DFT results

## rock-salt indium nitride, 300 K
r2SCAN results
cutoff frequency for 50% of the phonon heat transport: 73 cm-1
cutoff frequency for 90% of the phonon heat transport: 214 cm-1

## NaFe2(HPO4)(PO4) (space group P-1)
r2SCAN+U results
Na-projected mean phonon frequency: 168 cm-1
Fe-projected mean phonon frequency: 196 cm-1
H-projected mean phonon frequency: 1612 cm-1
P-projected mean phonon frequency: 635 cm-1
O-projected mean phonon frequency: 500 cm-1

## monoclinic BaCo$_{3}$(P$_{2}$O$_{7}$)$_{2}$ (space group No. 14), 300 K
r2SCAN+U results
median MFP of heat-carrying phonons: 34 nm
median v$_{g}$ (heat carriers): 2.9 km/s
median phonon lifetime (heat-carrying modes): 10 ps

## AgGaP2Se6 (space group P-31c)
r2SCAN+rVV10 and r2SCAN results
electron Fröhlich coupling constant: 0.580
E$_{b}$ (electron polaron): 11 meV
electron-polaron mass m$_{pol}$: 0.24 m_0
average LO phonon energy: 19 meV

## Ca2ScOsO6 (space group P21/c), at 300 K
r2SCAN results
phonon thermal conductivity along the a axis: 6.4 W/m-K
κ$_{lat}$ (b axis): 6.4 W/m-K
c-axis lattice thermal conductivity: 6.9 W/m-K

## tetragonal Ta$_{4}$N$_{5}$ (space group No. 87), 300 K
r2SCAN results
remark: metallic, and in good metals electrons carry most of the heat; the lattice part leaves out scattering by electrons, so may be too high
Wiedemann–Franz estimate of κ$_{e}$ at room temperature: 9.4 W/m-K
phonon thermal conductivity along the a axis: 15 W/m-K
κ$_{lat}$ (b axis): 15 W/m-K
c-axis lattice thermal conductivity: 23 W/m-K

## GeS (space group Imm2)
r2SCAN+rVV10 results
upper bound on the polar well depth: 41.9 meV per atom
energy of the nonpolar reference structure relative to the polar phase: 41.9 meV per atom

## Mg2B24C (space group P-4n2)
r2SCAN results
remark: signs depend on the cell's orientation
linear electrooptic coefficient r13 (electronic only): -0.35 pm/V
linear electrooptic coefficient r51 (electronic only): -0.36 pm/V

## trigonal MnInGaF$_{6}$ (space group No. 149)
r2SCAN+U results
net magnetization: 0.56 μB/atom

## tetragonal Nb$_{4}$Co$_{5}$As$_{5}$ (space group No. 82)
r2SCAN results
remark: without LO-TO splitting
maximum zone-center phonon frequency (no LO-TO splitting): 304 cm-1

## SiSeS (space group Ima2), electrons
r2SCAN+SOC results
maximum S²σ/τ at room temperature: 6.1 ×10¹⁰ W/(m K² s)
maximum S²σ/τ at 600 K: 15 ×10¹⁰ W/(m K² s)
maximum S²σ/τ at 900 K: 28 ×10¹⁰ W/(m K² s)

## K2Cd2OSe2 (space group C2/m)
r2SCAN+rVV10 results
c$_{v}$ at 298 K: 0.347 J g⁻¹ K⁻¹